Simulation summary

According to HSE06 on r²SCAN geometries, an O atom (bonded to 3 In; 2.08 Å from the defect) at an O vacancy holding two H (charge +2; as one H on metal and a hydroxyl; the missing O was bonded to 1 In and 2 Ga; nearest metals Ga at 1.9 Å, Ga at 2.2 Å, In at 2.8 Å, In at 3.4 Å and In at 3.5 Å) in a-InGaZnO (In:Ga:Zn = 3:1:1) (remark: such values missed their lab check; a learned potential made the glass) has a ¹⁷O C_Q of 3.58 MHz.
At the LC-ωPBE-D3(BJ)/SMD//B3LYP-D4 level, the aqueous cleavage of the Ge-Si bond of GeH2(SiH3)-SiH3 (a cluster model of SiGe) by OH⁻ (2 further explicit waters, etchant at 1 mol/L, direct path with no adduct) (remark: this method missed its lab check; ωB97M-V's barriers for Ge and SiGe are far above those from measured etch rates) shows a ΔG‡ at 25 °C (maximum rise in G from the reactants or any prior minimum) of 114.2 kJ/mol and a log10(k_Eyring/s⁻¹) per bond at 25 °C with 1 mol/L etchant of -7.2.
According to ωB97M-V//ωB97X-D3(BJ), the gas-phase dissociative ionization e⁻ + La(NH2)(NEtMe)2 → La(NH2)(NEtMe)⁺ + NEtMe + 2 e⁻ (remark: not checked against measurements) has a thermochemical onset at 0 K of 8.07 eV.
At the r²SCAN+rVV10//rev-vdW-DF2 level, CH₃CH(CH₃)OH* → CH₃CH(CH₃)O* + H* on Ir(111) with 2.5 Me-amd per nm² (1.61 nm² cell, Me-amd: N,N'-dimethylacetamidinate) (remark: the same calculation in rev-vdW-DF2 missed its lab check on clean surfaces' barriers; any barrier to entering the layer is left out) shows a transition-state energy relative to the gas-phase reactant of -0.22 eV.